{"formula": "trigonal HfSiC₂", "sg": "P3m1", "case": "Ga at the Si position (GaSi) (site 1 of 2), site fraction 1/18", "xc": "PET-OMat-S (machine-learned potential)", "ΔE_sub [eV]": 1.31}
{"formula": "tetragonal YRu₂Si₂", "sg": "I4/mmm", "case": "Hf at the Y position (HfY), site fraction 1/5", "xc": "PBEsol", "ΔE_sub [eV]": 0.91}
{"formula": "monoclinic SnSi₃O₈", "sg": "C2/m", "case": "In at the Si position (InSi) (site 1 of 2), site fraction 1/9", "xc": "MACE-MPA-0 (machine-learned potential)", "ΔE_sub [eV]": 4.66}
{"formula": "orthorhombic HfSn₃O₈", "sg": "C222", "case": "Sb at the Sn position (SbSn) (site 2 of 2), site fraction 1/12", "xc": "rev-vdW-DF2", "ΔE_sub [eV]": 1.79}
{"formula": "rock salt ZrC", "sg": "Fm3̄m", "case": "N at the C position (NC), site fraction 1/16", "xc": "MACE-MPA-0 (machine-learned potential)", "ΔE_sub [eV]": -2.02}
{"formula": "rhombohedral MgZnSi₂O₆", "sg": "R3", "case": "Ge at the Si position (GeSi) (site 1 of 2), site fraction 1/8", "xc": "MACE-MPA-0 (machine-learned potential)", "ΔE_sub [eV]": 2.96}
{"formula": "monoclinic In₅P₂As₃", "sg": "Cm", "case": "C at the P position (CP) (site 2 of 2), site fraction 1/6", "xc": "PBE", "remark": "doubtful: it includes the strain energy of another functional's geometry", "ΔE_sub [eV]": 3.46}
{"formula": "3C-AlN", "case": "P at the N position (PN), site fraction 1/27", "xc": "PBE", "remark": "doubtful: it includes the strain energy of another functional's geometry", "ΔE_sub [eV]": 4.07}
{"formula": "Ga2Al2SiO8", "sg": "Cm", "case": "Hg substituting for Al (6-fold site), 1 in 4", "xc": "MACE-MPA-0 (machine-learned potential)", "ΔE_sub [eV]": 8.61}
{"formula": "orthorhombic HfTi₂VO₈", "sg": "Cmm2", "case": "Bi at the Ti position (Bi_Ti) (site 2 of 2), site fraction 1/4", "xc": "PBEsol", "ΔE_sub [eV]": 5.61}
{"formula": "berndtite (SnS₂)", "sg": "P3̄m1", "case": "Hf at the Sn position (HfSn), doped at 1 in 9, biaxially strained by -2.4% in the (0001) plane", "xc": "vdW-DF-C09", "remark": "doubtful: it includes the strain energy of another functional's geometry", "ΔE_sub [eV]": -3.15}
{"formula": "Mo", "case": "W at a substitutional site (WMo), site fraction 1/32", "xc": "LAK", "remark": "doubtful: it includes the strain energy of another functional's geometry", "ΔE_sub [eV]": 0.01}
{"formula": "In2PSb", "sg": "P3m1", "case": "Te substituting for Sb, 1 in 9", "xc": "PBE+D3", "remark": "doubtful: it includes the strain energy of another functional's geometry", "ΔE_sub [eV]": -0.23}
{"formula": "WSSe", "sg": "P3m1", "case": "As substituting for Se (site 2 of 4), 1 in 12", "xc": "r2SCAN+D3(BJ)", "remark": "doubtful: it includes the strain energy of another functional's geometry", "ΔE_sub [eV]": 1.62}
{"formula": "Ba2ZrTiO6", "sg": "Fm-3m", "case": "N substituting for O, 1 in 24", "xc": "PBEsol", "ΔE_sub [eV]": 5.46}
{"formula": "cubic Ta₇Nb", "sg": "Im3̄m", "case": "Sc at the Ta position (ScTa) (next to 8 Ta), site fraction 1/28", "xc": "PET-OMat-S (machine-learned potential)", "ΔE_sub [eV]": 0.91}
{"formula": "orthorhombic ZnGaAlO₄", "sg": "Imma", "case": "In at the Zn position (InZn), site fraction 1/4", "xc": "PBEsol", "ΔE_sub [eV]": 2.07}
{"formula": "hexagonal GaSe", "sg": "P6̄m2", "case": "Fe at the Ga position (FeGa) (site 2 of 2), site fraction 1/16", "xc": "SevenNet-l3i5+D3(BJ) (machine-learned potential)", "ΔE_sub [eV]": 1.47}
{"formula": "trigonal NbWS₃Te", "sg": "P3m1", "case": "Ta at the Nb position (TaNb), site fraction 1/4", "xc": "PBE+D3(BJ)", "ΔE_sub [eV]": 0.16}
{"formula": "monoclinic WP₂", "case": "As at the P position (AsP) (8-fold site), site fraction 1/24", "xc": "r2SCAN", "ΔE_sub [eV]": 0.56}
{"formula": "rhombohedral Ge₃Si₃N₈", "sg": "R3", "case": "C at the N position (CN) (next to 3 Si), site fraction 1/16", "xc": "PBEsol", "ΔE_sub [eV]": 3.03}
{"formula": "rhombohedral MgCdZn₃O₅", "sg": "R3m", "case": "Sn at the Cd position (SnCd), site fraction 1/4", "xc": "PBE", "ΔE_sub [eV]": -0.43}
{"formula": "Mo4Se4TeS3", "sg": "Cm", "case": "Br substituting for Se (site 1 of 4), 1 in 8", "xc": "PET-OMat-S+D3(BJ) (machine-learned potential)", "ΔE_sub [eV]": 0.50}
{"formula": "rhombohedral Hf₄WC₅", "sg": "R3̄m", "case": "Zr at the Hf position (ZrHf) (site 1 of 2), site fraction 1/12", "xc": "PBEsol", "ΔE_sub [eV]": 0.10}